r2SCAN meta-GGA predicts that Mn at the fcc Rh Σ5 (210)[001] symmetric tilt GB (substitutional at the most compressed Rh site, one solute per 0.81 nm²) (remark: this method missed its lab check) has an E_seg vs. substitutional solute in bulk Rh (E_seg < 0: segregation favored) of -0.06 eV.